First-principles data

formula  case  theory  remark  molecular E_ads, negative for exothermic adsorption [eV]
bare Ru(0001)  tricarbonyl(trimethylenemethane)ruthenium adsorbed on a full inhibitor layer of (dimethylamino)dimethyl(3,3,3-trifluoropropyl)silane (bound by SiMe2(C2H4CF3)(NMe2) → SiC7H15NF3* + ½ H2; 1.9 per nm²), less one molecule per cell,, 1.57 nm² cell  optB88-vdW//r²SCAN+rVV10  not checked against measurements  -1.10